crystal  symmetry  system  theory  remark  result
W  No. 229  Ru_W center  PBEsol + defect scattering theory  -  dρ_0/dc (c → 0) 4.73 μΩ cm per at.%
monolayer MoS2, with one top S in 16 missing  -  etch step SF6(g) → F (on 3 Mo) + SF5 (near the surface, with no covalent bond to it), where the SF5 is held as an anion (SF6 breaking its S-F bond), cell area 1.40 nm²  rev-vdW-DF2//r²SCAN+rVV10  not checked against measurements  activation energy from the adsorbed state 0.53 eV; energy of the transition state with respect to the infinitely separated reactants 0.25 eV; reverse activation energy 1.72 eV; overall activation barrier ΔE‡ (largest uphill difference between any state and a subsequent one) 0.53 eV
a-InGaZnO4 (cooling rate 270 K/ps)  -  Ga atom (neighbours O at 1.80, 1.82 and 1.83 Å; nearest metal Zn at 3.11 Å; 1.75 Å from the defect) with the most spin in its sphere at an O vacancy (charge +1; the missing O was bonded to 1 In, 1 Ga and 2 Zn; nearest metals Ga at 1.8 Å, Zn at 2.1 Å, In at 2.3 Å, Zn at 2.7 Å and Ga at 3.5 Å)  r2SCAN  a learned potential made the glass; it may ionize in a larger cell; this form is never the stable one in HSE06  s-like net spin within the atom's PAW radius 0.053 electrons; n_p↑ − n_p↓ within the atomic PAW sphere 0.065 electrons; l = 2 spin population in the atom's PAW augmentation sphere 0.011 electrons
reaction 3/2 RhSi(s) + SiH2Cl2(g) → 1/2 Rh3Si4(s) + 1/2 SiCl4(g) + H2(g)  -  -  optB88-vdW//rev-vdW-DF2  not checked against measurements  reaction energy without zero-point or thermal corrections -0.06 eV; Gibbs reaction energy at 200 °C, all gases at 1 bar each -0.24 eV; Gibbs reaction energy at 300 °C, all gases at 1 bar each -0.27 eV; Gibbs reaction energy at 400 °C, all gases at 1 bar each -0.30 eV
atomic H adlayer on Ru(10-11)  -  supercell area of 0.93 nm²  RPBE//rev-vdW-DF2  -  mean formation energy per adsorbate at 17.3 per nm², against H2(g) -0.34 eV; mean formation energy per adsorbate at 22.7 per nm², against H2(g) -0.26 eV; mean formation energy per adsorbate at 23.8 per nm², against H2(g) -0.25 eV
vapor-phase elimination of atomic F from TaF4Cl to give TaF3Cl  -  -  PBE0-D3(BJ)//ωB97X-D3(BJ)  not checked against measurements  dissociation energy at 0 K 5.77 eV
intermediate in the aqueous cleavage of the In-O bond of In(OH)2(H2O)-OIn(OH)2(H2O) (a cluster model of In2O3) by acetic acid  -  3 further explicit waters, etchant at 1 mol/L, a path on which the metal first binds the new group; at this point: with the bond whole and a new group other than water on the metal  B3LYP-D4/C-PCM  -  In-O bond distance (bond to the leaving group) 2.146 Å
non-polar orthorhombic HfO2 (space group Pbcn)  -  film constrained in plane to the (001) net of the polar phase, biaxially strained by -3%, in its own energetically favored orientation  HSE06 on r²SCAN+rVV10 geometries  not checked against measurements  calculated band-gap energy 6.61 eV
OH-terminated amorphous TiO2 (4.1 OH nm⁻²)  -  reaction BuPO3H2 → O2P(OH)Bu* + H* (by O-H scission; BuPO3H2 = butylphosphonic acid), surface cell area 1.46 nm²  rev-vdW-DF2//r²SCAN+rVV10  not checked against measurements; one patch of a glass that a learned potential made  E(adsorbed products) − E(separated reactants) -2.07 eV
zinc blende GeSi  -  Cu_Ge center, ordered structure, -1 charge state, electron-phonon scattering neglected  HSE06 (partly with r²SCAN force constants) + T-matrix and Boltzmann transport  the same calculation in r2SCAN missed its lab check on dopants that give free carriers; rough, as its electronic state depends on the k-points; the real, disordered material conducts heat much less well; the force constants are rough  lattice heat conductivity for 1 × 10¹⁷ defects per cubic centimetre at 300 K 130 W/m-K; κ_ph (T = 300 K, n_def = 1 × 10¹⁸ cm⁻³) 113 W/m-K; phonon contribution to the thermal conductivity at 300 K with 1 × 10¹⁹ defects per cm³ 73.4 W/m-K; phonon thermal conductivity at 300 K and a defect density of 1 × 10²⁰ cm⁻³ 30.3 W/m-K
a-Ga-Zn-O (cation ratio Ga:Zn = 1:5)  -  Zn atom (bonded to 4 O; 3.88 Å from the defect) at interstitial H (charge -1; as H on metal; nearest metals Zn at 1.6 Å, Zn at 2.7 Å, Zn at 2.8 Å, Zn at 3.0 Å and Zn at 3.2 Å)  r2SCAN  not checked against measurements; a learned potential made the glass; usually not the lowest form at this charge; includes a lasting rearrangement of the glass; without the cell's charged background, about 0.2 eV higher per unit of positive charge; with the core hole its sign may differ  Zn 1s XPS binding energy shift (initial-state approximation) referenced to the mean of all Zn sites in the defect-free film -0.23 eV; initial-state zinc 1s core-electron binding energy minus that of the same atom without the defect -0.13 eV
GeH4 adsorbed on bare Mo(110)  -  coverage 0.89 per nm², reacted: split into GeH (on Mo) and 3 × H (on Mo), 3 Ge-H bonds opened  RPBE  the same calculation in r2SCAN+rVV10 missed its lab check  reactive adsorption energy from the gas (negative if exothermic) -3.40 eV
HfSi(210) surface reaction CH3C* → CH2C* + H* (Si-terminated slab, cell edges b < c < a)  -  -  harmonic transition-state theory on optB88-vdW//rev-vdW-DF2  the same calculation in rev-vdW-DF2 missed its lab check on barriers  log10 k_fwd (s⁻¹) at 200 °C 7.5; log10 k_fwd (s⁻¹) at 300 °C 8.4; log10 k_fwd (s⁻¹) at 400 °C 9.1; log10 of the reverse rate coefficient in s⁻¹ per surface site at 300 °C, for unit coverages of the reacting species 9.4
gaseous tetrakis(dimethylamido)hafnium (Hf(NMe2)4)  -  Hf atom (bonded to 4 N), isolated molecule  r²SCAN on r²SCAN+rVV10 geometries  -  ground-state q_Bader(Hf) 2.32 e; Bader charge of Hf with the core hole (hole charge included) 2.31 e
amorphous Si3N4, surface groups: 4.3 NH2/nm² + 4.3 NH/nm²  -  reaction N-H* + SiMe2(NMe2)2 → N-SiMe2(NMe2)* + HNMe2 (SiMe2(NMe2)2 = bis(dimethylamino)dimethylsilane), surface cell area 1.16 nm²  ωB97M-V//r²SCAN+rVV10  not checked against measurements; its edge-sharing tetrahedra may be unusually reactive; one patch of a glass that a learned potential made; the slab has a lower form  E(adsorbed products) − E(separated reactants) -0.99 eV; energy of the separated products relative to the separated reactants -0.55 eV; desorption energy E_des of the gas-phase product 0.45 eV
ZB AlN containing 4.17% scandium (cation basis)  -  fully relaxed, single Al46Sc2N48 SQS  HSE06 on r²SCAN+rVV10 geometries  this method missed its lab check  calculated band-gap energy (counting any defect levels) 4.55 eV
mixed NH2- and H-terminated Si(100)-(2×1), one of each on every dimer, NH2 all on one side of the dimer row  -  reaction N-H* + Hf(NEtMe)4 → N-Hf(NEtMe)3* + HNEtMe (first ligand exchange), 1.18 nm² supercell  HSE06-D3(BJ)//r²SCAN+rVV10  not checked against measurements  adsorption energy before reaction (negative if bound) -1.05 eV; overall reaction energy, from separated reactants to separated products -0.86 eV; ΔE_rxn from the separated reactants to the separated products, at the most favourable site found -1.01 eV; reaction energy to the adsorbed product state, referenced to the separated reactants, before desorption -1.22 eV; desorption energy E_des (gaseous product) 0.36 eV
clean (100) surface of TiN  -  MoCl5 adsorbed on a full inhibitor layer of hexafluoroacetylacetone (enol) (bound by Hhfac → C5HO2F6* + ½ H2; 2.8 per nm²), surface cell area 1.78 nm²  transition-state theory on optB88-vdW//r²SCAN+rVV10  not checked against measurements; the adsorbed precursor is ionized, so this holds only at about one per cell; with estimated vibrations  Arrhenius E_a for molecular desorption at 400 °C 0.67 eV; log10 k_des (k_des in s⁻¹) for desorption of the intact molecule at 250 °C 10.3; log10 k_des (k_des in s⁻¹) for desorption of the intact molecule at 400 °C 11.8; log10 k_des (k_des in s⁻¹) for desorption of the intact molecule at 550 °C 12.7
CH3C(O)CHC(CH2)O* dissociation to CH3CCHC(CH2)O* + O* on the CoAl(110) surface exposing both Al and Co  -  -  harmonic transition-state theory on RPBE//rev-vdW-DF2  the program warned about an electronic state  log10 k_fwd (s⁻¹) at 200 °C 3.9; log10 k_fwd (s⁻¹) at 300 °C 5.5; log10 k_fwd (s⁻¹) at 400 °C 6.7; log10 of the reverse rate coefficient in s⁻¹ per surface site at 300 °C, for unit coverages of the reacting species 3.1
(Y, H) co-doped rutile TiO2 (1 Ti-site Y and 1 interstitial H in 8 f.u.)  -  space group P1, lowest-energy configuration sampled, fully relaxed at zero pressure, a ≤ b in the parent rutile frame  r²SCAN+rVV10  not checked against measurements; undoped rutile TiO2 comes out much too soft; includes local shifts around the defects  mean polar displacement Δ_Ti along a 0.078 Å; mean polar displacement Δ_Ti along b 0.049 Å; average Ti polar off-centering along c 0.012 Å
amorphous 1:2:1 indium-gallium-zinc oxide  -  Ga atom (bonded to 4 O at 1.79 to 1.91 Å) (the lower in coupling of 2 such), undefected host, quenched structure no. 4  r2SCAN  such values missed their lab check; a learned potential made the glass; the sign means little, as η is near 1  C_Q (e²qQ/h) of ⁷¹Ga -27.9 MHz; EFG asymmetry parameter η 0.91
Y-substituted wurtzite Al0.75Sc0.25N (8.33% cation-site substitution)  -  zero stress, single Al32Sc12Y4N48 SQS, homogeneous polarization switching via the nonpolar h-BN-like phase  r2SCAN  the same calculation in r2SCAN+rVV10 missed its lab check; real films switch at far lower fields  theoretical intrinsic coercivity from the steepest slope of the polarization-reversal path, forward 17.8 MV/cm; intrinsic coercive field for backward switching, from the steepest slope of the energy path 16.4 MV/cm
bare RuAl (110) substrate  -  C atom (in CH3AlCl; bonded to 3 H and Al) of reacted AlMeCl2 (split into CH3AlCl (on Ru) and Cl (on Al and Ru)), at a coverage of 1.00/nm²  PBEsol ΔSCF on r²SCAN+rVV10 geometries  not checked against measurements; other products may be lower  core-level C 1s binding-energy shift (relative to C bonded to 3 H and Al in gaseous AlMeCl2, after adding the adsorbate-free surface's work function) -2.46 eV
amorphous HfSiO4  -  one H2 molecule, at one cell's bottleneck, in a ring of 4 Hf, 2 Si and 6 O atoms, centred 2 Å from the nearest atom of the undisturbed glass, closest contact H to O 2.10 Å  PBE0-D3(BJ) on r²SCAN+rVV10 geometries  not checked against measurements; a learned potential made the glass  activation energy for permeation, from the gas phase to the top of the easiest path through the glass 0.40 eV; E_a for diffusion (highest transition state on the easiest route through the glass vs. the most stable site) 0.62 eV
α-cristobalite SiO2(101) with 4.9 single silanols per nm²  -  etch step (*O)3Si(CF3) + H2O(g) → (*O)3Si(OH) + CHF3(g) (H2O replacing CF3), 1.63 nm² cell  RPBE//r²SCAN+rVV10  not checked against measurements  reactant adsorption energy (negative if bound) -0.26 eV; energy of the separated products relative to the separated reactants -1.53 eV; E(adsorbed products) − E(separated reactants) -1.48 eV; desorption energy E_des of the volatile product -0.05 eV
Cl⁺ fragment ion production via e⁻ + HfCl3I → HfCl2I + Cl⁺ + 2e⁻ in the gas phase  -  -  CCSD(T)//ωB97X-D3(BJ)  not checked against measurements  thermochemical threshold at 0 K 18.09 eV
bare Cu(111)  -  tricarbonyl(2,3-dimethylbutadiene)ruthenium adsorbed on a full inhibitor layer of ethanol (bound by EtOH → C2H5O* + ½ H2; 4.7 per nm²), 1.48 nm² cell, gas at 10 Pa  transition-state theory on r²SCAN+rVV10  not checked against measurements; with estimated vibrations  log10 θ_eq of the intact molecule at 250 °C, neglecting reactions -10.7
bare cubic TaN(100), distorted  -  F atom (in F6Mo; bonded to Mo, and to Ta of the surface; one of 4 alike) of reacted MoF6 (split into F5Mo (on N and Ta) and F (on Ta)), coverage 0.65 per nm²  RPBE ΔSCF on r²SCAN+rVV10 geometries  its lab check passed, but had no case like this; the thin slab distorts; the surface is metastable, as it has a lower form; the slab is probably too thin, so it may be 0.4 eV off; other products may be lower  F 1s BE (vs. E_F, one-point calibration to experiment) 684.69 eV
crystalline InGaZnO4 (R3m) at a substitutional Zr doping level of 3.1×10²¹/cm³ (Zn-site fraction 25%)  -  Ga and Zn on separate crystal planes, periodically arranged neutral dopants, cell fixed to the undoped r2SCAN one, spin-orbit interaction omitted  LAK on r²SCAN geometries  not checked against measurements  relative band velocity at E_F (doped/undoped, with the dopant-array band-folding correction) 0.93; spectral weight of the unfolded band at the Fermi surface 84 %; site-projected band weight on Zr (Fermi surface) 6.5 %; site-projected band weight at the Fermi surface (replaced atom, before doping) 2.0 %
gaseous SnCl4(OMe2)⁻  -  doublet, in loosely held pieces, anion of: tetrachloro(dimethyl ether)tin  ωB97X-D3(BJ)  -  zero point energy (ZPE) 2.323 eV
SrHg2  No. 74  r2SCAN-relaxed structure, a < b < c  r²SCAN+SOC  -  G/A (ballistic) across (001) 0.341 ×10¹⁵ S/m²; G/A (ballistic) across (100) 0.351 ×10¹⁵ S/m²; G/A (ballistic) across (010) 0.357 ×10¹⁵ S/m²; G/A (ballistic) across (110) 0.389 ×10¹⁵ S/m²; G/A (ballistic) across (101) 0.357 ×10¹⁵ S/m²; G/A (ballistic) across (011) 0.388 ×10¹⁵ S/m²
wurtzite AlN co-doped with In (4.17% of cation sites) and La (4.17% of cation sites)  -  unstressed single-domain crystal, disorder represented by a single Al44In2La2N48 quasirandom cell  r2SCAN  not checked against measurements  33 component of the piezoelectric stress tensor e 1.42 C/m2; 31 component of the piezoelectric stress tensor e -0.56 C/m2; 15 component of the piezoelectric stress tensor e -0.39 C/m2; e31,f -0.99 C/m2